Computed values

We ran N12 on an yttrium atom occupying a titanium lattice site (Y(Ti)) in cubic Ti2C (3.12% Y doping) and found that its density of states within about 0.4 eV of the Fermi level is 0.580 states/eV per atom.

We ran WC on Cl substituting for Te (site 3 of 3) in Ag2AlTe3 in Cc (1 in 18) and found that its density of states within about 0.4 eV of the Fermi level is 0.450 states/eV per atom.

We ran optB86b-vdW on a neutral vacant tin site (Va(Sn)) in SnGeTe3 in P-31m, trigonal (simulation box of 30 atoms) and found that its density of states within about 0.4 eV of the Fermi level is 0.414 states/eV per atom.

When a neutral vacant fluorine site (Va(F)) in NbHg2F6 in P-31m, trigonal (simulation box of 27 atoms) is calculated with HSE12s, the density of states within about 0.4 eV of the Fermi level is 0.029 states/eV per atom.

We ran mTASK on ordered Ge0.5Si3.5C in Cm, monoclinic and found that its density of states within about 0.4 eV of the Fermi level is 0.036 states/eV per atom.

When Sc2ZrAlC in P4/mmm is calculated with HSE03, the density of states within about 0.4 eV of the Fermi level is 0.343 states/eV per atom.

We ran HSE on FeCo3 in I4/mmm and found that its density of states within about 0.4 eV of the Fermi level is 0.412 states/eV per atom, its spin polarisation near the Fermi level is -49.06 % and its largest spin moment on one atom is 3.176 μB.

When a neutral cobalt-on-tin antisite defect (Co(Sn)) in Sn2Al3CoZr3 in P31m, trigonal (simulation box of 27 atoms) is calculated with GGA-PBEsol (remark: doubtful: the cells may be in different spin or electronic states, so their differences needn't come from the stated change), the density of states within about 0.4 eV of the Fermi level is 0.642 states/eV per atom.